We ran r²SCAN on LaNiIrSn₂ [P4/nmm] and found that its reflectance at a wavelength of 450 nm is 42 %, its reflectance at a wavelength of 550 nm is 51 %, its reflectance at a wavelength of 633 nm is 52 % and its reflectance at a wavelength of 650 nm is 52 %.

When RbAt2F [P4/mmm] is calculated with r2SCAN+rVV10, the EFG V_zz (F) is 6.64 ×10²¹ V/m² and the fluorine electric field gradient (EFG) asymmetry parameter is 0.00.

We ran r2SCAN+rVV10 on rhombohedral elemental bismuth and found that its perceptual lightness L* is 91, its CIELAB a* is -2, its b* (CIELAB color) is -1 and its CIELAB chroma C* is 2.

When Na₂SrHgSb₂ [Pmc2₁] is calculated with r2SCAN+rVV10, the V/N is 29.0 Å³/atom.